Computed values

* Ga2Sc5Si [#69], Ga_Si^0, supercell of 32 atoms: r2SCAN meta-GGA mean outward shift of the defect site's first shell of neighbours 0.004 Å, largest shift of a host atom 0.025 Å
* Al4CuPt [#12], Pt_Al^0 (next to 1 Cu and 3 Pt), supercell of 36 atoms: r2SCAN meta-GGA density of states within about 0.4 eV of the Fermi level 0.339 states/eV per atom
* IrRu4 [#166], Pt_Ir, 1/7 substitution: r2SCAN meta-GGA lattice constant a 2.685 Å, lattice constant c 32.93 Å, mean distance from the doped site to its 12 nearest neighbours 2.720 Å, change in volume per atom 0.219 %
* In3Al3P2Sb4 [P1], neutral Sb vacancy (site 3 of 4), 24-atom cell: DFT (PBEsol) calculated gap between filled and empty levels 0.000 eV
* Ca2Ir3Rh [#166]: r2SCAN meta-GGA volume 17.8 Å³ per atom
* ScTiNi [Pnma], (001) surface, 14.7 Å film: HSE06 hybrid DFT work function 2.77 eV
* CuNi2Ru(11-20) [#187], film 6.4 angstroms in thickness: DFT (PBEsol) work function 4.71 eV
* YIrO5 [C2/c], P substituting for O (site 1 of 3), 1 in 20: DFT (PBEsol) (remark: doubtful) substitution energy 1.38 eV
* TiNb3S8 [P-3m1]: GFN1-xTB (tight binding) (remark: doubtful: it relaxed to a cell whose proportions differ from the given one's by over 8%) bulk modulus 62 GPa
* Ba2Ag5BiS6 [C2/m], Se substituting for S (next to 1 Ag, 3 Ba and 2 Bi), 1 in 18: HSE06 hybrid DFT calculated widest gap near the Fermi level 2.084 eV, calculated gap between filled and empty levels 2.084 eV
* Mo2Se4Te2W, ultrathin sheet: revTPSS (remark: doubtful) electron affinity 4.17 eV
* N2S3Cl2 [P21]: vdW-DF-cx calculated band gap 1.90 eV
* Cu2ZrTeS2 [C2/m]: r2SCAN meta-GGA (remark: doubtful: the gap is so narrow that the bands may be inverted) electron effective mass 0.39 electron masses
* K4NbO12Ta3 [#229], O_i^0, supercell of 40 atoms: r2SCAN meta-GGA calculated widest gap near the Fermi level 2.135 eV, calculated gap between filled and empty levels 2.135 eV
* ZrW2O8 [Pmn21], Cl substituting for O (site 4 of 6), 1 in 32: r2SCAN meta-GGA net spin moment of the cell 1 μB, largest spin moment on one atom 0.377 μB
* V2WMo2 [R-3m], (0001) surface, 13.3 Å film: MACE-MPA-0 (machine-learned potential) surface energy 3.36 J/m²
* Al2Ca3Ge4(110) [#12], film 15.4 angstroms in thickness: BLYP work function 2.74 eV
* In2N3Sc [#156]: r2SCAN meta-GGA calculated widest gap near the Fermi level 1.004 eV, calculated gap between filled and empty levels 1.004 eV
* Al5P2Sb3 [#119]: TPSSh calculated widest gap near the Fermi level 1.266 eV, calculated gap between filled and empty levels 1.266 eV
* CdF4H2 [#70]: r2SCAN meta-GGA onset of strong absorption (10 per μm) 6.759 eV, reflectance at 589 nm 3.384 %, refractive index at 589 nm 1.451, extinction coefficient at 589 nm 0.000, refractive index at 193 nm 1.674, extinction coefficient at 193 nm 0.098
* AlIn4Ti5(101) [#123], film 8.7 angstroms in thickness: HSE12s work function 3.54 eV
* B6HfZr2 [#162], V_Zr^0, 27 atoms per supercell, pure elements as reference: SG4 (remark: doubtful: it includes the strain energy of another functional's geometry) formation energy 6.42 eV
* CdS(11-20) [#160], film 4.1 angstroms in thickness: N12-SX calculated band gap 3.35 eV; vs experiment: bulk CdS (phase not stated): band gap 2.4 eV (bulk crystal)
* AcHO2 [P21/m], (100) surface, 13.0 Å film: HSEsol ionization energy 5.33 eV
* HNSr(100) [#63], film 12.9 angstroms in thickness: HISS (remark: doubtful: it includes the strain energy of another functional's geometry) surface energy 0.46 J/m²
* CuIrS2(100) [#10], film 17.7 angstroms in thickness: DFT (PBEsol) electron affinity 3.75 eV
* Au6Si [#148]: DFT (PBEsol) density of states within about 0.4 eV of the Fermi level 0.291 states/eV per atom
* LiO6Sr3Ta [#167]: HSEsol calculated widest gap near the Fermi level 5.309 eV, calculated gap between filled and empty levels 5.309 eV
* Ag4AlAu [#65], Au_Al^0, supercell of 36 atoms: r2SCAN meta-GGA density of states within about 0.4 eV of the Fermi level 0.278 states/eV per atom
* ScAl5N6 [P3m1], neutral N vacancy (site 2 of 6), 48-atom cell: DD-r2SCANH (remark: doubtful) calculated widest gap near the Fermi level 1.518 eV
* Co2AgCu2 [R-3m], Li substituting for Ag, 1 in 7: r2SCAN meta-GGA lattice constant a 2.580 Å, lattice constant c 31.89 Å, mean distance from the doped site to its 12 nearest neighbours 2.640 Å, change in volume per atom -1.721 %
* GeSi3VW(110) [#99], film 11.3 angstroms in thickness: HSE06 hybrid DFT (remark: doubtful: it includes the strain energy of another functional's geometry) surface energy 2.36 J/m²